Simulation summary

compound & symmetry & case & theory & remark & result \\
\hline
amorphous multicomponent oxide with In, Ga and Zn cations in a mole ratio of 3:1:1 & - & In atom (bonded to 4 O and 1 H; to 5 O without the defect; 1.79 Å from the defect) at an O vacancy holding one H (charge +1; as H on metal; the missing O was bonded to 2 In and 2 Zn; nearest metals Zn at 1.5 Å, In at 2.2 Å, In at 2.3 Å, Zn at 2.3 Å and Zn at 3.4 Å) & r²SCAN & such values missed their lab check, which had only other elements; a learned potential made the glass & ¹¹⁵In nuclear quadrupole coupling constant (C_Q) -320 MHz; quadrupolar asymmetry parameter η$_{Q}$ 0.73 \\
product complex of the gas-phase silylation Rh(acac)(cod) + SiHCl3 → Rh(SiCl3)(cod) + Hacac & - & singlet; Hacac: acetylacetone (enol), acac: acetylacetonate, cod: 1,5-cyclooctadiene & ωB97X-D3(BJ) & - & r_Rh–O (bond cleaved in the reaction) 2.14 Å; Mayer bond order of the Rh–O bond broken in the reaction 0.17; r_H–Si (bond cleaved in the reaction) 4.13 Å; Mayer bond order of the H–Si bond broken in the reaction 0.00; Rh–Si separation for the bond created by the reaction 2.30 Å; Rh–Si Mayer BO (bond made in the reaction) 0.90 \\
β-trisilicon tetranitride & P6$_{3}$/m & B–vacancy defect pair (B$_{Si}$–v$_{N}$), at the N site with 3 Si neighbors (average distance 1.73 Å), spin moment 1 μB in the +1 charge state and 0 μB in the 0 charge state & HISS & one charge is never the lowest (negative U); this method missed its lab check & donor level (+1/0) above E$_{v}$ 1.32 eV; donor level (+1/0) below E$_{c}$ 5.30 eV \\
Q³ α-cristobalite SiO$_{2}$(101) surface (4.9 SiOH nm⁻²) & - & band of the O-H stretch of hydrogen-bonded OH bonded to Si (the higher in wavenumber of 2 such; one mode per cell) at the reacting site before the step In-O-H* + HfCl4 → In-O-HfCl3* + HCl (earlier: InMe3 binds at O-H and loses Me as CH4, then H2O replaces the grafted group's Me with OH, releasing CH4 (twice)), simulation cell of 1.6 nm² & GGA-PBEsol & not checked against measurements & infrared band strength per cell for out-of-plane polarisation 240 km/mol \\
gaseous TaCl(NH2) & - & name: amidochlorotantalum & binary-encounter-Bethe (BEB) theory on G0W0 levels//ωB97X-D3(BJ) & not checked against measurements; a ground state's spin is unsure; spin-contaminated & total electron impact ionisation cross-section at 8 eV 0.282 Å²; total electron impact ionisation cross-section at 10 eV 1.20 Å²; total electron impact ionisation cross-section at 12 eV 2.11 Å²; total electron impact ionisation cross-section at 15 eV 4.08 Å²; total electron impact ionisation cross-section at 20 eV 6.93 Å²; total electron impact ionisation cross-section at 30 eV 10.3 Å² \\
insertion channel of the gas-phase GeH$_{2}$ + RhH(CO)$_{4}$ reaction leading to Rh(GeH$_{3}$)(CO)$_{4}$ & - & - & PBE0-D3(BJ)//ωB97X-D3(BJ) & the same calculation in ωB97M-V missed its lab check on activation energies; a lower saddle may exist & enthalpy barrier at 298 K with respect to the free reactants on the singlet potential energy surface -62.2 kJ/mol \\
Ge segregant at the N-terminated Ru(0001)/TiN(111) coincidence interface & - & solute in place of Ru, 0.8 Å away from the interface plane, areal density one solute per 1.01 nm², 16:13 cell matching, rotation angle 13.9°, TiN in-plane strains of 0.3% and 0.3% & r²SCAN & not checked against measurements; an idealized interface, with no sites tried inside the TiN & segregation energy from substitutional solution in bulk ruthenium (negative when the solute is bound) -0.07 eV \\
breakdown of the acetylacetonate complex Al(N(CH$_{3}$)$_{2}$)2(acac) into Al(N(CH$_{3}$)$_{2}$)(acac) and N(CH$_{3}$)$_{2}$ (all adsorbed) on the aluminum/ruthenium-terminated (110) face of RuAl & - & acac: acetylacetonate & harmonic transition-state theory on r²SCAN+rVV10//rev-vdW-DF2 & the same calculation in rev-vdW-DF2 missed its lab check on barriers; the slab's lower magnetic state isn't used & log10 k$_{fwd}$ (s⁻¹) at 200 °C 3.1; log10 k$_{fwd}$ (s⁻¹) at 300 °C 4.9; log10 k$_{fwd}$ (s⁻¹) at 400 °C 6.2; 300 °C reverse rate constant per site at unit coverages, log10(k/s⁻¹) 4.5; log10 of the reactive sticking coefficient at 300 °C 0.0 \\
gaseous Ir(thd)3 & - & from the crystal with space group C2/c, 4 formula units per primitive cell, hypothetical packing copied from the Sc analogue, an ordered model of a disordered crystal & r²SCAN on an unrelaxed geometry taken from a crystal & - & energy of the S = 1 state relative to the S = 0 state 174 kJ/mol \\
Br-covered Si(001)-2×1 & - & neutral Al atom on Si's site, 2.36 nm² cell & RPBE//r²SCAN+rVV10 & r2SCAN+rVV10 missed its lab check & surface-layer segregation energy, referenced to the ninth layer, negative if favourable -0.76 eV; energy change on moving the atom from the ninth to the second layer -0.08 eV; energy of the atom in the third layer between the dimer rows relative to the ninth layer -0.26 eV; segregation energy from the ninth to the third atomic layer (under a dimer row), negative if favourable 0.06 eV; E(layer 4, between dimer rows) − E(layer 9) -0.16 eV; ΔE$_{seg}$ (L9 → L4, sub-dimer-row site), <0 favourable 0.06 eV \\
transition state of the gas-phase insertion NbH3Cp2 + SiF2 → NbH2(SiHF2)Cp2 & - & singlet-state reaction & ωB97X-D3(BJ) & - & unsigned imaginary frequency ν$_{i}$ 220 cm-1; Hirshfeld fragment charge (first reactant) 0.31 e \\
amorphous oxide of Ga and Zn in the atomic ratio 2:1 & - & O atom (bonded to 2 Ga and 1 Zn; 3.89 Å from the defect) at an O vacancy (charge 0; the missing O was bonded to 2 Ga and 1 Zn; nearest metals Ga at 1.5 Å, Ga at 1.7 Å, Zn at 2.6 Å, Zn at 3.2 Å and Ga at 3.6 Å) & r²SCAN & such values missed their lab check; a learned potential made the glass & electric quadrupole coupling constant C_Q of the O-17 nucleus 5.21 MHz; quadrupolar asymmetry parameter η$_{Q}$ 0.20 \\
AlCTa$_{2}$ & P6$_{3}$/mmc & In diffusing interstitially & optB86b-vdW on r²SCAN geometries & not checked against measurements; may be too low, as another hop didn't converge & migration barrier within the (001) plane 0.14 eV; upper limit on the migration energy for diffusion in all three dimensions 8.67 eV; solution energy at the highest saddle point, relative to bulk In 2.92 eV \\
monoclinic ZrO2 & P21/c & La on Zr's site next to a vacancy of O, charge 0, spin 1/2, on the O site with 3 Zr at a mean 2.09 Å, about C1 symmetry, nucleus: Zr with 7 O at 2.04 to 2.29 Å, 3.46 Å from the atom with the most spin & HSE & hardly checked against measurements for such a metal; the orbital term is left out, and may be large; the isotropic part lacks core polarization & ⁹¹Zr dipolar hyperfine term T (A∥ = a$_{iso}$ + 2T) -0.66 MHz \\
TaN (tantalum(III) nitride) & P$\bar{6}$m2 & brittle cleavage along a (10$\bar{1}$0) sheet of Re solutes occupying Ta lattice sites, WC-type structure, 2.95 Re per nm² or 1 per 4 primitive surface cells, neutral cell, cleaved between planes 1.70 Å apart, N-terminated on one side and Ta-terminated on the other & r²SCAN+rVV10 on r²SCAN geometries & not checked against measurements; r2SCAN probably overstates the clean faces' magnetism; the clean faces are a reconstruction, which may need heat to form & segregation energy per Re atom from the bulk to the relaxed fracture surface (negative for an embrittler) -1.03 eV; relative shift of the relaxed separation work from the pure-crystal value -9.9 %; relaxed work of separation W$_{sep}$ (both surfaces combined) 4.45 J/m2 \\
bare anatase TiO2(101) & - & band of the Mo-O stretch of O bonded to Mo (one mode per cell) at the reacting site before the step MoO2Cl* → MoO2* + Cl* (earlier: MoO2Cl2 dissociates at its bond to Cl), 1.2 nm² cell & rev-vdW-DF2 & - & average length of the stretching bonds 1.680 Å \\
hydroxylated wurtzite ZnO(0001), with 5.6 bridging OH per nm² & - & Sn atom (in I3Sn; bonded to 3 I, and to 2 O of the surface) of the adsorbed product of the step O-H* + SnI4 → O-SnI3* + HI, coverage 0.92 per nm² & r²SCAN on r²SCAN+rVV10 geometries & the slab has an unscreened polarization field; the product may have lower forms & Bader effective charge of tin in the ground state 1.83 e \\
*NiCl$_{2}$ + *Al → *AlCl + *NiCl on Ni(111) & - & - & rev-vdW-DF2 & the saddle is only one stage's, and another may be higher; DFT didn't follow the whole path & nickel-chlorine distance in the activated complex (bond being broken) 2.19 Å; d$_{TS}$(Cl-Al), forming bond 2.44 Å; magnitude of the imaginary frequency at the transition state in the rigid-slab approximation 60 cm-1; total net Bader charge of the adsorbed species in the TS geometry 0.48 e; ZPE correction to the forward barrier 0.00 eV \\
CH$_{4}$(ads) → CH$_{3}$(ads) + H(ads) on Mo(321) with a preadsorbed CH$_{3}$ density of 7.2 nm⁻² & - & A = 1.11 nm² & harmonic transition-state theory on RPBE//rev-vdW-DF2 & the search may have missed a lower arrangement of the layer & log10 k$_{fwd}$ (s⁻¹) at 200 °C -5.2; log10 k$_{fwd}$ (s⁻¹) at 300 °C -2.5; log10 k$_{fwd}$ (s⁻¹) at 400 °C -0.6; 300 °C reverse rate constant per site at unit coverages, log10(k/s⁻¹) 1.4; common logarithm of the reaction probability per surface collision from the gas phase at 300 °C, layer blocking not included -16.4 \\
Al(CH3CH(CH2)CH3)2(Me-amd) adsorbed on Al/Rh-terminated RhAl(110) & - & Me-amd: N,N'-dimethylacetamidinate & detailed balance with unit sticking on optB88-vdW//rev-vdW-DF2 & the same calculation in rev-vdW-DF2 missed its lab check on binding energies & log10(k$_{des}$/s⁻¹) at 200 °C -0.5 \\
Si$_{3}$N$_{4}$/GaN structure with polar interfaces & - & Si atom (bonded to 3 N at 1.75 to 1.85 Å and 2 Si at 2.28 to 2.47 Å; 1.3 Å from the defect's centre; 4.7 Å into the amorphous Si3N4 from the interface at the N face (000-1) of GaN) at an N vacancy (charge -1; 5.3 Å into the amorphous Si3N4 from the interface at the N face (000-1) of GaN) in a stack & HSE06 ΔSCF & atoms' shifts narrowly missed their lab check; one small model of the interface; the frozen core made Si's shifts 12% too large in test molecules & ΔE$_{B}$(Si 2p) referenced to the average line position inside the a-Si$_{3}$N$_{4}$ layer without the defect -1.92 eV \\
interstitial oxygen near the interface between amorphous ZrO$_{2}$ and the underlying amorphous Al$_{2}$O$_{3}$ & - & 5.3 Å into amorphous ZrO$_{2}$ from interface 1, bonded to 1 O + 2 Zr at charge +2 and to 3 Zr at charge -2 & r²SCAN & one site in one model; the glass itself may hold the carrier; the same calculation in HSE06 missed its lab check & Fermi level above the amorphous ZrO$_{2}$ VBM at which charge states +1 and 0 have equal formation energy 0.64 eV \\
diffusion of Au along the coincidence interface between Cu(111) and Ti-terminated TiN(111) & - & 4:3 heterointerface supercell, azimuthal angle 30°, misfit strain of -2.4% and -2.4% accommodated in TiN & GGA-PBEsol & the same calculation in r2SCAN missed its lab check; an idealized interface & activation energy for migration of the Au–vacancy pair on Cu sites along [$\bar{1}$01] 0.74 eV; activation energy for migration of the Au–vacancy pair on Cu sites along [1$\bar{2}$1] 0.74 eV \\
entrance-channel complex of the gas-phase Hf(NH$_{2}$)$_{3}$Cl + NH$_{3}$ → Hf(NH$_{2}$)$_{4}$ + HCl protolysis & - & total electron spin 0 & r²SCAN-D4//ωB97X-D3(BJ) & not checked against measurements & enthalpy relative to the separated reactants at 298 K -63.6 kJ/mol \\